First-principles data

compound & symmetry & system & method & remark & result \\
\hline
AlIn2Mn3 & P2/m & - & DFT (PBEsol) & - & N(E) within ~0.4 eV of EF 0.635 states/eV per atom; spin polarization near EF -34.94 %; maximum local spin moment 2.657 μ_B \\
ScIr6Si4 & P-6m2 & - & OFR2 & - & N(E) within ~0.4 eV of EF 0.348 states/eV per atom \\
HfLa3Sb5 & P63/mcm & neutral antimony-on-hafnium antisite, supercell of 36 atoms & HSE06 hybrid DFT & - & N(E) within ~0.4 eV of EF 0.267 states/eV per atom \\
Sc3PdAl3Si2 & P31m & - & r²SCAN+rVV10 & - & N(E) within ~0.4 eV of EF 0.398 states/eV per atom \\
ordered SrRhGe0.5Si0.5 & P4mm & potassium atom occupying a strontium lattice site (next to 4 Rh and 4 Si), 1/8 substitution & DFT (PBEsol) & - & N(E) within ~0.4 eV of EF 0.530 states/eV per atom \\
CuY2Ca & P4/mmm & - & r²SCAN+SOC & - & N(E) within ~0.4 eV of EF 1.027 states/eV per atom \\
CdI2-type titanium(IV) telluride & - & scandium atom occupying a titanium lattice site, 1/9 substitution & rVV10 & - & N(E) within ~0.4 eV of EF 0.489 states/eV per atom \\
Ag3Ga2Al6 & R-3m & - & r2SCAN meta-GGA & doubtful & N(E) within ~0.4 eV of EF 0.315 states/eV per atom \\
GaNi7P2 & I4/mmm & neutral missing phosphorus atom, supercell of 50 atoms & HSE06 hybrid DFT & - & N(E) within ~0.4 eV of EF 0.315 states/eV per atom \\
Ta2CrB2 & P4/mbm & Ti substituting for Cr, 1 in 6 & HSE06 hybrid DFT & - & N(E) within ~0.4 eV of EF 0.220 states/eV per atom \\
IrGe4 & C2/c & - & r2SCAN meta-GGA & - & N(E) within ~0.4 eV of EF 0.296 states/eV per atom \\
ordered Sn0.6Si0.4 & Imma & - & r2SCAN meta-GGA & - & N(E) within ~0.4 eV of EF 0.083 states/eV per atom \\
GaNi6Ta & P-6m2 & neutral missing nickel atom (site 2 of 2), supercell of 24 atoms & r2SCAN meta-GGA & - & N(E) within ~0.4 eV of EF 0.603 states/eV per atom \\
Ti4C3Sb & P63/mmc & - & WC & - & N(E) within ~0.4 eV of EF 0.427 states/eV per atom \\
A15 Nb3Si & Pm-3n & antimony atom occupying a niobium lattice site, 1/24 substitution & r²SCAN+D3(BJ)-ATM & - & N(E) within ~0.4 eV of EF 0.768 states/eV per atom \\
Nb3Ti5C2N6 & Pm & - & BEEF-vdW & - & N(E) within ~0.4 eV of EF 0.412 states/eV per atom \\
Y6NiSb2 & P-62m & - & HISS & - & N(E) within ~0.4 eV of EF 0.490 states/eV per atom; spin polarization near EF 10.56 %; maximum local spin moment 0.466 μ_B \\
SnFe2Sr3O9 & P-3 & - & DFT (PBEsol) & - & N(E) within ~0.4 eV of EF 0.252 states/eV per atom; spin polarization near EF -20.27 %; maximum local spin moment 2.855 μ_B \\
InPdHf & P31m & tin atom occupying an indium lattice site, 1/9 substitution & OFR2 & - & N(E) within ~0.4 eV of EF 0.476 states/eV per atom \\
GaY4AsS2 & P2/m & chlorine atom occupying a sulfur lattice site (site 2 of 2), 1/8 substitution & r²SCAN+D3(BJ)-ATM & - & N(E) within ~0.4 eV of EF 0.276 states/eV per atom \\
Zn2CuPd9 & P4/mmm & - & r2SCAN meta-GGA & - & N(E) within ~0.4 eV of EF 0.806 states/eV per atom \\
Ge5Si2C & Pm & aluminum atom occupying a germanium lattice site (site 4 of 5), doped with 5% aluminum & HSE06 hybrid DFT & - & N(E) within ~0.4 eV of EF 0.106 states/eV per atom \\
La3FeGa3Ge2 & P31m & - & r²SCAN+rVV10 & - & N(E) within ~0.4 eV of EF 0.455 states/eV per atom \\
Sn5Ag6 & C2/m & neutral missing tin atom (4-fold site), supercell of 33 atoms & DFT (PBEsol) & - & N(E) within ~0.4 eV of EF 0.354 states/eV per atom \\
Pt3CaB & P-31m & neutral interstitial calcium, supercell of 30 atoms & DFT (PBEsol) & - & N(E) within ~0.4 eV of EF 0.333 states/eV per atom \\
Sc3La3As2S & Cm & - & optB88-vdW & - & N(E) within ~0.4 eV of EF 1.141 states/eV per atom \\
RuMoTaTi & F-43m & hafnium atom occupying a molybdenum lattice site, 1/8 substitution & DFT (PBEsol) & - & N(E) within ~0.4 eV of EF 0.666 states/eV per atom \\
Bi2Ba5P & P-1 & - & r2SCAN meta-GGA & - & N(E) within ~0.4 eV of EF 0.565 states/eV per atom \\
Sr2Ag3Zn & Fmmm & Ga substituting for Zn, 1 in 6 & HSE06 hybrid DFT & - & N(E) within ~0.4 eV of EF 0.463 states/eV per atom \\
Ag2Cr3TaS8 & R-3m & neutral Ag-on-S antisite (next to 1 Ag, 2 Cr and 1 Ta), 28-atom cell & DFT (PBEsol) & - & N(E) within ~0.4 eV of EF 0.259 states/eV per atom; spin polarization near EF 3.36 %; M_tot per cell 16.94 μ_B; maximum local spin moment 2.757 μ_B \\
NiCoIr6 & C2/m & neutral missing iridium atom (next to 3 Co, 8 Ir and 1 Ni), supercell of 32 atoms & BEEF-vdW & - & N(E) within ~0.4 eV of EF 1.234 states/eV per atom; spin polarization near EF -4.31 %; M_tot per cell 7.263 μ_B; maximum local spin moment 1.450 μ_B \\
Ni3MgLi2H9 & P-3m1 & - & WC & - & N(E) within ~0.4 eV of EF 0.135 states/eV per atom \\